SevenNet-0 (machine-learned potential) predicts that Zn3Se2Te (space group Imm2) has a bulk modulus K of 53 GPa. PET-OMAD-S (machine-learned potential) predicts that PbHg3S2Te2 (space group Amm2) has a bulk modulus K of 42 GPa. PET-OMat-S (machine-learned potential) predicts that HfZr2Zn3 (space group P4/mmm) has a bulk modulus K of 108 GPa. N12 gives TiPt4Al3 (space group I4/mmm) a bulk modulus K of 196 GPa. DFT (PBEsol) gives CaZrPt2Sn (space group I-4m2) a bulk modulus K of 117 GPa. DFT (PBEsol) gives NbRuIr (space group P63/mmc) a bulk modulus K of 289 GPa. PET-MAD-S 1.6+D3(BJ) (machine-learned potential) predicts that SbSeS (space group Cm) has a bulk modulus K of 24 GPa. SevenNet-l3i5 (machine-learned potential) gives ordered Hg0.25Cd0.75S0.5Te0.5 (space group P3m1) a bulk modulus K of 40 GPa. PET-OMat-S (machine-learned potential) predicts that Nb3Mo5 (space group Amm2) has a bulk modulus K of 221 GPa. SevenNet-0 (machine-learned potential) predicts that SrNi3Si2 (space group P6/mmm) has a bulk modulus K of 106 GPa. rVV10 predicts that HfVSe4 (space group P2/m) has a bulk modulus K of 39 GPa. DFT (PBEsol) gives Nb2VMo (space group Fm-3m) a bulk modulus K of 208 GPa. MACE-MPA-0 (machine-learned potential) predicts that LaPdGeC (space group P4/nmm) has a bulk modulus K of 84 GPa. DFT (PBEsol) gives Nb2CSi (space group Pmn21) a bulk modulus K of 187 GPa. DFT (PBEsol) gives Pb2CGe (space group P3m1) a bulk modulus K of 56 GPa. DFT (PBEsol) gives Hf2CrN3 (space group Immm) a bulk modulus K of 264 GPa.